DFT results

With DFT-r2SCAN, we obtain for hexagonal Hf6RuPb2 (P-62m) a net magnetic moment of 0.0 μB per atom.

Calculations on Ba8Mn8O21 (Pm) with DFT-r2SCAN yield a net magnetic moment of 0.0 μB per atom.

With DFT-r2SCAN, we obtain for CdZnSeS (R3m) a net magnetic moment of 0.0 μB per atom.

With DFT-HSE06, we obtain for triclinic La7Cu16CoO32 (P1) a net magnetic moment of 0.2 μB per atom.

With DFT-r2SCAN, we obtain for monoclinic strontium orthoborate (Sr3(BO3)2) (C2/m) a net magnetic moment of 0.0 μB per atom.

With DFT-r2SCAN, we obtain for cubic ordered Ta0.25Nb0.75 (Pm-3n) a net magnetic moment of 0.0 μB per atom.

With DFT-r2SCAN, we obtain for cubic Ta3Zn3N (Fd-3m) a net magnetic moment of 0.0 μB per atom.

Calculations on Ho2O2Se (P-3m1) with r2SCAN+rVV10 (remark: 4f moments left out) yield a net magnetic moment of 0.0 μB per atom.

With DFT-r2SCAN, we obtain for rhombohedral Gd16Bi15AlO48 (R3) (remark: the magnetic order is undecided) a net magnetic moment of 0.0 μB per atom.

Calculations on rhombohedral C3A (Ca3Al2O6) (R3) with DFT-HSE06 yield a net magnetic moment of 0.0 μB per atom.

With DFT-r2SCAN, we obtain for rhombohedral Zn3InAlO6 (R3m) a net magnetic moment of 0.0 μB per atom.

With DFT-r2SCAN, we obtain for tetragonal Mn2Fe3Ge (I41/amd) a net magnetic moment of 2.4 μB per atom.

With DFT-r2SCAN, we obtain for MnAlSi (I4mm) a net magnetic moment of 0.0 μB per atom.

Calculations on rhombohedral InAsSe3 (R3m) with r2SCAN+rVV10 yield a net magnetic moment of 0.0 μB per atom.

With r2SCAN+D4, we obtain for Mo2SeS3 (P3m1) a net magnetic moment of 0.0 μB per atom.

Calculations on Mg7Cd16Zn8VSe32 (P1) with r2SCAN+rVV10 (remark: the magnetic order is undecided) yield a net magnetic moment of 0.0 μB per atom.

With r2SCAN+rVV10, we obtain for tetragonal Mg4ReIn8Sn3As16 (I-4m2) a net magnetic moment of 0.0 μB per atom.

Calculations on Cd8SnGe7P16 (I-4) with r2SCANh yield a net magnetic moment of 0.0 μB per atom.

Calculations on RbNi3As2 (C2/m) with DFT-r2SCAN yield a net magnetic moment of 0.0 μB per atom.

Calculations on triclinic Na2Zn11Mo12O48 (P1) with r2SCAN+U yield a net magnetic moment of 0.0 μB per atom.

With DFT-HSE06, we obtain for B-ditantalum pentoxide a net magnetic moment of 0.0 μB per atom.

With DFT-r2SCAN, we obtain for rhombohedral V3Ru4Si (R-3m) a net magnetic moment of 0.2 μB per atom.

Calculations on triclinic Ba7MgGe8O24 (P1) with DFT-HSE06 yield a net magnetic moment of 0.0 μB per atom.

With r2SCAN+rVV10, we obtain for hexagonal DyHI2 (P63/mmc) (remark: 4f moments left out) a net magnetic moment of 0.0 μB per atom.